Computed values

Within PET-MAD-S 1.6 (machine-learned potential), Hf₃ZrN₂ (hafnium zirconium nitride) in No. 38 (+2.4% [001] uniaxial strain, lateral dimensions fixed) is found to have a strain-induced change in total energy of 8.695 meV/atom and a uniaxial tensile stress (negative in compression) of 7.127 GPa.
Ag₃LiCl₂Br₂ in No. 99 ([100] axis strained uniaxially by -2%) was studied in PET-OMAD-S (machine-learned potential), where its strain-induced change in total energy equals 0.704 meV/atom and its uniaxial tensile stress (negative in compression) equals -0.560 GPa.
GaInPSb in No. 25 ((001) in-plane biaxial strain of +1%) was studied in DFT-PBEsol, where its strain-induced change in total energy equals 1.347 meV/atom and its mean in-plane stress σ∥ (positive = tensile) equals 0.830 GPa.
Within GFN1-xTB (tight binding), Sn₇Si₅ (tin silicide) in No. 156 ([112̄0] axis strained uniaxially by +1.2%) is found to have a strain-induced change in total energy of 0.324 meV/atom and a uniaxial tensile stress (negative in compression) of 0.494 GPa.
CsCl-type ZrCu ([110] axis strained uniaxially by +1%) was studied in EAM (force field), where its strain-induced change in total energy equals 0.839 meV/atom and its uniaxial tensile stress (negative in compression) equals 1.587 GPa.
Within DFT-PBEsol, Ge₉Si₅ in No. 160 ((0001) in-plane biaxial strain of -1.6%) is found to have a strain-induced change in total energy of 6.778 meV/atom and a mean in-plane stress σ∥ (positive = tensile) of -3.161 GPa.
FeAlF₅ (iron aluminum fluoride) in No. 71 (+2.25% [010] uniaxial strain, lateral dimensions fixed) was studied in PET-OMat-S (machine-learned potential), where its strain-induced change in total energy equals 2.586 meV/atom and its uniaxial tensile stress (negative in compression) equals 2.925 GPa.
HgZn₃S₄ (mercury zinc sulfide) in No. 156 ((101̄0) in-plane biaxial strain of +2%) was studied in MACE-MPA-0 (machine-learned potential), where its strain-induced change in total energy equals 5.742 meV/atom and its mean in-plane stress σ∥ (positive = tensile) equals 2.088 GPa.
Within PET-OMat-S (machine-learned potential), Ti₂Te₃ (titanium telluride) in No. 163 ([0001] axis strained uniaxially by -1.6%) is found to have a strain-induced change in total energy of 1.096 meV/atom and a uniaxial tensile stress (negative in compression) of -0.865 GPa.
GeSi₅N₈ in No. 6 ((001) in-plane biaxial strain of +1.6%) was studied in DFT-PBEsol (remark: doubtful), where its strain-induced change in total energy equals 7.397 meV/atom.
tetragonal TiBaO₃ ((001) in-plane biaxial strain of +0.5%) was studied in PW91, where its strain-induced change in total energy equals 0.435 meV/atom and its mean in-plane stress σ∥ (positive = tensile) equals 1.401 GPa.
Within revPBE, zinc-blende InAs in F-43m (+2% biaxial strain in the (001) plane) is found to have a strain-induced change in total energy of 4.328 meV/atom and a mean in-plane stress σ∥ (positive = tensile) of 1.218 GPa.
GeF₂ in No. 19 (-4.5% (100) biaxial strain, out-of-plane dimension fixed) was studied in rev-vdW-DF2, where its strain-induced change in total energy equals 12.49 meV/atom and its mean in-plane stress σ∥ (positive = tensile) equals -3.161 GPa.
Within DFT-PBE, a two-dimensional (2D) nanosheet of As₄P₃I₃ (strained +1% along both in-plane axes) is found to have a strain-induced change in total energy of 0.709 meV/atom and a mean in-plane 2D stress (positive = tensile) of 0.358 N/m.
Within PET-OMat-S (machine-learned potential), MnIn₂O₄ (manganese indium oxide) in No. 227 ((001) in-plane biaxial strain of -1.5%) is found to have a strain-induced change in total energy of 2.783 meV/atom and a mean in-plane stress σ∥ (positive = tensile) of -2.263 GPa.
Si₂CGe in No. 8 (+1.2% shear, axes [010] and [001]) was studied in PET-OMAD-S (machine-learned potential), where its strain-induced change in total energy equals 0.625 meV/atom and its τ equals 1.064 GPa.